1. Si2CN4 in Aea2: HSE06 E_form -0.69 eV atom⁻¹
2. Bi3Sr5 in P63/mcm: PBEsol (remark: the magnetic order is undecided) largest local moment 0.05 μB, magnetisation μ0M 0.03 T, absolute spin polarisation at the Fermi level 9 %
3. Sr5As2P6 (1 0 -1) in C2/m: the study of adsorption in HSE06 (starting from r2SCAN+rVV10's structures) HSE06 ΔE_ads(O) -0.25 eV
4. RuLa4Si5O18 in P1: r2SCAN atomic volume 14.2 Å³/atom
5. Zn3MgSe4 in I-42m, neutral selenium vacancy: r2SCANh total magnetic moment difference (cell with one vacancy minus perfect cell) 0.00 μB
6. TaPt6Zn in Fm-3m: r2SCAN theoretical density 19.37 g/cc, formation energy with respect to competing phases 46 meV atom⁻¹, crystal binding energy relative to isolated atoms 6.04 eV atom⁻¹, total DOS at the Fermi energy 0.37 per eV per atom
7. N3S3F3 (21-31) in R-3: r2SCAN+rVV10 surface energy σ 0.15 J/m²
8. RhGe15Te8Se8 in P1: r2SCAN E_form -0.08 eV atom⁻¹